Calculated properties

titanium nickel phosphide (TiNiP) (space group Pnma), (001) surface, thickness t = 10.3 Å
functional: DFT (r2SCAN)
DOS near EF (about ±0.2 eV): 0.846 states/eV per atom

Mg3La4Y intermetallic (space group P4/mmm), Sr incorporated on the Y sublattice (SrY), 1 in every 4 substituted
functional: OFR2
DOS near EF (about ±0.4 eV): 1.240 states/eV per atom